1. TiNiSb (F-43m), (110) surface, 10.4 Å film: r2SCAN meta-GGA average nearest-neighbor distance ⟨d<sub>NN</sub>⟩ 2.495 Å, film thickness (nucleus to nucleus) 8.733 Å, separation of the closest pair of atoms 2.373 Å
2. AsP (P2<sub>1</sub>/m, #11), Pb<sub>As</sub>, site fraction 1/16: r²SCAN+D3(BJ) near-Fermi-level density of states (DOS, window half-width ≈ 0.4 eV) 0.119 states/eV per atom
3. Cs2CaF4 (I4/mmm), (001) surface, 22.1 Å film: vdW-DF-cx (remark: doubtful: it includes the strain energy of another functional's geometry) surface formation energy 0.23 J m⁻²
4. Ni<sub>5</sub>GeAs<sub>2</sub>, (001) thin film, slab thickness of about 11 Å, surface indexed in the ordered cell: HSE12s+SOC theoretical VBM–CBM gap 0.00 eV
5. NbW<sub>2</sub>Mo (Immm, #71): HISS theoretical VBM–CBM gap 0.00 eV
6. WMoS3Se (P2/m), sheet, 2 layers: HSE06+D3 electron affinity (EA) 4.13 eV
7. (1 0 0) ScHfTaO<sub>6</sub> surface (P4<sub>2</sub>nm, #102), t<sub>film</sub> = 9.6 Å: DFT (PBEsol) surface formation energy 1.23 J m⁻²
8. AuCu<sub>4</sub>Si (C2/m, #12): r2SCAN meta-GGA lattice parameter along the a axis 6.234 Å, b 15.84 Å, c-axis length 4.363 Å
9. Ti<sub>4</sub>CSb<sub>2</sub> (I4/mmm, #139): PET-OMAD-S (machine-learned potential) lowest ω<sub>opt</sub>(Γ) (< 0 if imaginary) 71.37 1/cm
10. As2Se5 (Fdd2): GW (G0W0 from r²SCAN) theoretical widest gap in the density of states around E<sub>F</sub> 3.138 eV, theoretical electronic gap between occupied and empty levels 3.138 eV
11. (11-20) Au<sub>2</sub>Cu<sub>2</sub>Sn<sub>3</sub>Bi surface (P3m1, #156), t<sub>film</sub> = 10.7 Å: DFT-LDA near-Fermi-level density of states (DOS, window half-width ≈ 0.2 eV) 0.466 states/eV per atom
12. BaSbGaS<sub>4</sub> (P2<sub>1</sub>/m, #11), Cd<sub>Ga</sub>, site fraction 1/4: N12 (remark: doubtful: it includes the strain energy of another functional's geometry) substitution energy E<sub>sub</sub> 2.31 eV
13. InSnBr3 (R-3), (10-10) surface, 4.5 Å film: HSE06 hybrid DFT IP 6.23 eV
14. ScNbPt<sub>2</sub>Sn<sub>2</sub> (Pmn2<sub>1</sub>, #31): r2SCAN meta-GGA formation energy from the elements -0.95 eV per atom
15. (1 0 0) CaAg<sub>2</sub>Ga<sub>2</sub> surface (P4/nmm, #129), t<sub>film</sub> = 4.3 Å: GAM (remark: doubtful) near-Fermi-level density of states (DOS, window half-width ≈ 0.2 eV) 0.677 states/eV per atom
16. Ba<sub>3</sub>Pd<sub>4</sub>Zn<sub>4</sub> (I-43m, #217): MACE-MPA-0 (machine-learned potential) bulk elastic modulus 47 GPa
17. (11-20) CaCu<sub>2</sub>Al surface (R-3m, #166), t<sub>film</sub> = 12.6 Å: HSE06 hybrid DFT work function 4.00 eV
18. (1 0 0) Ni<sub>2</sub>Ge<sub>3</sub>O<sub>8</sub> surface (C2/m, #12), t<sub>film</sub> = 9.4 Å: rigid-ion Morse (force field) surface formation energy 0.93 J m⁻²
19. BaIrRhSi<sub>2</sub> (I-4m2, #119): MS-PBEl near-Fermi-level density of states (DOS, window half-width ≈ 0.4 eV) 0.274 states/eV per atom
20. Ni2AgAl3 (P4/mmm): DFT (PBEsol) average volume per atom 13.1 Å³ per atom
21. Ba<sub>2</sub>LaSbO<sub>6</sub> (C2/m, #12), Ge<sub>Sb</sub>, site fraction 1/4: DFT (PBEsol) net spin magnetisation per cell 1 Bohr magnetons, largest on-site spin moment 0.158 Bohr magnetons
22. (1 1 0) rocksalt strontium sulfide surface, t<sub>film</sub> = 8.4 Å: rVV10 IP 4.36 eV
23. Mg<sub>2</sub>Ge<sub>3</sub>O<sub>8</sub> (P6<sub>3</sub>mc, #186): rigid-ion Morse (force field) bulk elastic modulus 168 GPa
24. V6WGe (Pm-3), neutral W vacancy, 32-atom cell, from the pure elements: r2SCAN meta-GGA formation enthalpy 2.87 eV
25. MgLa2Cu3Zn4 (P-4m2), neutral Zn vacancy (site 2 of 3), 40-atom cell, from the pure elements: SCAN+rVV10 (remark: doubtful: it includes the strain energy of another functional's geometry) formation enthalpy 1.37 eV
26. GaAl<sub>5</sub>P<sub>4</sub>As<sub>2</sub> (P3m1, #156), Zn<sub>Al</sub> (site 1 of 5), dopant: Zn, 5%: MN15 theoretical electronic gap between occupied and empty levels 0.000 eV
27. Cd<sub>4</sub>Zn<sub>2</sub>S<sub>3</sub>Te<sub>3</sub> (Cm, #8): PET-OMAD-S (machine-learned potential) elastic-constant Debye temperature T<sub>D</sub> 193.5 K
28. (10-10) Ca<sub>3</sub>Sn surface (P6<sub>3</sub>/m, #176), t<sub>film</sub> = 12.4 Å: r²SCAN+D3(BJ) surface formation energy 0.83 J m⁻²
29. BaSrZrTiO<sub>6</sub> (F-43m, #216): AM05 average volume per atom 13.3 Å³ per atom
30. Ge<sub>4</sub>Ga<sub>4</sub>Bi<sub>4</sub>Se<sub>3</sub>S (P3m1, #156): rev-vdW-DF2 formation energy from the elements -0.17 eV per atom
31. (0 0 1) Sc<sub>2</sub>N surface (I4<sub>1</sub>/amd, #141), t<sub>film</sub> = 9.5 Å: PET-OMAD-S (machine-learned potential) surface formation energy 1.19 J m⁻²
32. In<sub>4</sub>GaAlSb<sub>6</sub> (C2, #5): MACE-MPA-0 (machine-learned potential) formation energy from the elements 0.03 eV per atom